r2SCAN+rVV10 predicts that the reaction OH* + N2H4 → NHNH2* + H2O (surface group's replacement) on hydroxylated (0001) slab of hexagonal La2O3 bearing 10.0 OH per square nanometer of surface (A = 1.20 nm² per surface cell) (remark: not checked against measurements) has an adsorption energy before reaction (negative if bound) of -0.87 eV, a reaction energy with both reactants and products at infinite separation of 0.77 eV, an overall reaction energy at the best site found, separated reactants to separated products of 0.59 eV, a reaction energy from separated reactants to adsorbed products, before desorption of 0.18 eV and an E_des of the gaseous product of 0.59 eV.
PBEsol gives interstitial Mo diffusion in GaP (path: the lowest for long-range travel, charge 0) (remark: a change of spin could lower the barrier; not checked against measurements) a lowest eigenvalue of the saddle-point elastic dipole tensor relative to the orientation-averaged ground state (positive for lattice expansion) of 3.8 eV, a middle eigenvalue of ΔP = P_saddle − ⟨P_ground state⟩, with ⟨ ⟩ the average over orientations (positive for lattice expansion) of 10.6 eV and a ΔP_max, largest principal elastic dipole of the transition state after subtracting the orientation-averaged ground-state dipole (positive for dilatation of the crystal) of 12.8 eV.
PBEsol ΔSCF on r2SCAN+rVV10 geometries predicts that an F atom (bonded to 2 Hf of the surface; one of 2 alike) of reacted XeF2 (split into Xe (on Hf) and 2 × F (on Hf)) on clean monoclinic HfO2(001) slab (0.95 nm⁻² coverage) (remark: not checked against measurements; the surface is metastable, as it has a lower form; other products may be lower) has a F 1s binding energy shift relative to F bonded to Xe in gas-phase XeF2 of -1.12 eV.
LC-ωPBE-D3(BJ)/SMD//B3LYP-D4 predicts that Si–Ge bond scission in aqueous SiH3-GeH3, a molecular model of SiGe, by H2O with the aid of NH3 (direct mechanism with no adduct intermediate, 3 additional explicit waters, etchant concentration 1 mol/L) (remark: this method missed its lab check; the change with temperature is unreliable; ωB97M-V's barriers for Ge and SiGe are far above those from measured etch rates) has a log10(k_Eyring/s⁻¹) per bond at 80 °C with 1 mol/L etchant of 0.7.
r2SCAN+rVV10 predicts that the band of the bend of CH bonded to two C (mixed with the C-C stretch of CH bonded to two C; the 3rd highest in wavenumber of 7 such; 2 modes per cell) at the reacting site after the step Si-H* + CoCp2 → Si-C5H5* + CoH(C5H5) on H/Si(100)-(2×1) at 1 ML coverage (one H on each dimerized Si) (in-plane cell area of 1.2 nm²) (remark: not checked against measurements; the product may have lower forms) has an IIR per cell (E ⊥ surface) of 2.3 km/mol.
HISS gives a C vacancy near the interface of SiO2 on the polar faces of 4H-SiC (model 3) (interface 2: SiO2 on the (000-1) C-polar face of 4H-SiC, site 3.2 Å into the 4H-SiC, 4 Si neighbours) (remark: one site in one model; a metastable level in HSE06; a nearby site is lower; a lower state of another sort isn't counted; includes a wider rearrangement of the stack; involves a charge that breaks a bond of the interface's own; the same calculation in HSE06 missed its lab check) a Fermi level above the 4H-SiC VBM at which charge states +1 and 0 have equal formation energy of 1.22 eV.
harmonic transition-state theory on optB88-vdW//rev-vdW-DF2 gives the reaction NH* → H* + N* on Al/Cu-terminated θ-CuAl2(101) (remark: the same calculation in rev-vdW-DF2 missed its lab check on barriers) a log10 of the forward rate coefficient in s⁻¹ at 200 °C of 1.3, a log10 of the forward rate coefficient in s⁻¹ at 300 °C of 3.4 and a log10 of the forward rate coefficient in s⁻¹ at 400 °C of 4.9.
LAK with a full core hole on r2SCAN geometries gives an O atom (of a hydroxyl; neighbours Ga at 1.88 Å (which has 4 O), Ga at 1.90 Å (4 O); H at 1.003 Å; 1.0 Å from the defect) at interstitial H (charge +1; as a hydroxyl; nearest metals Ga at 2.4 Å, Ga at 2.5 Å, Zn at 2.8 Å, Zn at 2.8 Å and Ga at 3.0 Å) in amorphous Ga-Zn oxide (Ga:Zn = 1:1) (1 eV broadening, energy scale calibrated to ZnO's measured peak) (remark: such values missed their lab check; a learned potential made the glass) an O K-edge onset energy (σ = 0.25 Mb) of 534.42 eV, a normalized first moment of the O K-edge XAS spectrum over 528–548 eV of 539.75 eV and an E_peak of the O K-edge absorption (single peak) of 537.9 eV.
HSE06 gives N on O's site next to N on O's site in HfZrO4 [Pc] (polar orthorhombic phase, Hf and Zr in alternate (001) planes, charge +3, spin 1/2, on the O site with 2 Hf and 1 Zr at a mean 2.11 Å and the O site with 2 Hf and 2 Zr at a mean 2.19 Å, about C1 symmetry, nucleus: N with 1 N at 1.17 Å, 1 Hf at 2.21 Å and 1 Zr at 2.26 Å, part of the defect, 1.17 Å from the atom with the most spin) a ¹⁴N HFC principal value Aii (lowest in magnitude) of -17.5 MHz, a ¹⁴N HFC principal value Aii (second largest in magnitude) of -20.4 MHz, a ¹⁴N HFC tensor principal value of greatest magnitude of 37.1 MHz and a core spin-polarisation contribution to the ¹⁴N Fermi contact term of -16.4 MHz.
HSE06 predicts that La/W co-doped tetragonal Hf0.5Zr0.5O2 (P42/nmc) with 6.25% La and 3.12% W on the cation sites (fully relaxed, single Zr15Hf14La2WO64 SQS) (remark: not checked against measurements; the tetragonal cell is distorted, and is tetragonal only on average) has a computed VBM–CBM gap (counting any defect levels) of 4.5 eV.
PBEsol predicts that polar orthorhombic (Pca2_1) Hf0.5Zr0.5O2, Ca on 3.12% of cation sites, compensating O vacancies on 1.56% of O sites, uncompensated O vacancies on 1.56% of O sites (stress-free, one Zr16Hf15CaO62 SQS, monodomain, 1 = long axis, 3 = polarization direction with fluorite as the nonpolar reference) (remark: not checked against measurements) has a piezoelectric charge coefficient (d33) of -1.8 pm/V, a piezoelectric charge coefficient (d31) of -1.3 pm/V, a piezoelectric charge coefficient (d32) of -2.1 pm/V, a piezoelectric charge coefficient (d15) of -0.1 pm/V, a piezoelectric charge coefficient (d24) of 10.8 pm/V and a d33,f with in-plane substrate clamping, along c of -2.91 pm/V.
harmonic transition-state theory on RPBE//rev-vdW-DF2 predicts that RhCl(CO)2(a) → RhCl(CO)(a) + CO(a) on zinc-precovered rhodium (111) at 15.9 Zn nm⁻² (in-plane cell area 1.01 nm²) (remark: it may split as it lands; may be too fast, as any rise to the separated fragments isn't counted) has a log10 of the forward rate coefficient in s⁻¹ at 200 °C of 1.4, a log10 of the forward rate coefficient in s⁻¹ at 300 °C of 3.4 and a log10 of the forward rate coefficient in s⁻¹ at 400 °C of 4.8.
HSE06-D3(BJ)//r2SCAN+rVV10 predicts that the etch step (*Ge)(*Si)(*SiF)GeF + F(g) → (*Ge)(*Si)GeF2 + *SiF• (F• breaking the Ge-Si dimer bond, from the Ge side) on Si0.5Ge0.5(100)-(2×1), with one F on each dimer atom (at a site where one Ge atom starts bonded to F at 1.74, Si at 2.40, Si at 2.47, Ge at 2.44 Å, 1.22 nm² cell) (remark: this method missed its lab check on barriers; a barrierless path may exist; a lower path may exist; any barrier to the etchant's arrival is left out; its electronic state is in doubt; one random arrangement of the alloy; semilocal DFT tends to lower or remove radicals' barriers; the saddle covers only a later part of the step) has an activation barrier from the start of the path of 0.13 eV and a ΔETS (relative to the separated reactants) of -2.45 eV.
r2SCAN+rVV10 gives the reaction AsH2C(CH3)3(g) + CH3* → AsHC(CH3)3* + CH4(g) (exchange with a surface group; the molecule's H atom bonds to the surface group's C atom, and the rest of the molecule stays on the surface) at a surface In atom on otherwise clean InAs(110) surface (co-adsorbed H on an adjacent As, slab supercell with 1.57 nm² surface area per side) a transition-state interatomic distance of the H–C bond made in the reaction of 1.49 angstrom, a TS bond length of the As–H bond that is cleaved of 1.79 angstrom, a TS bond length of the In–C bond that is cleaved of 2.37 angstrom and a lower bound on the TS imaginary frequency of 1141 cm⁻¹.
r2SCAN ΔSCF on r2SCAN+rVV10 geometries predicts that a C atom (bonded to 2 F and 2 C; one of 4 alike) of intact adsorbed octafluorocyclobutane on bare anatase TiO2(101) (coverage 0.86 per nm²) (remark: not checked against measurements) has a core-level C 1s binding-energy shift (relative to C bonded to 2 F and 2 C in gaseous C4F8) of -0.71 eV, an initial-state part of the C 1s shift (relative to C bonded to 2 F and 2 C in gaseous C4F8) of 0.30 eV and a final-state (screening) part of the C 1s shift (relative to C bonded to 2 F and 2 C in gaseous C4F8) of -1.01 eV.
rev-vdW-DF2 on r2SCAN+rVV10 geometries gives one Kr atom in amorphous-phase Sc2O3 (at one cell's bottleneck, in a ring of 4 Sc and 4 O atoms, centred 1.62 Å from the nearest atom of the undisturbed glass, closest contact Kr to O 2.41 Å) (remark: not checked against measurements; a learned potential made the glass; bonds of the glass change; a lower path may be missing) a permeation activation energy EP (maximum along the most favorable pathway through the glass, measured from the free gas) of 5.99 eV and a percolation barrier for diffusion through the glass, measured from the deepest site of 2.99 eV.